| crystal | space group | functional | remark | energy relative to the composition-weighted average of BaSi2 and SrSi2 in their P4332 forms [meV/atom] |
|---|---|---|---|---|
| BaSrSi4 | C2221 | DFT-HSE06 | doubtful: it includes the strain energy of another functional's geometry | 2.339 |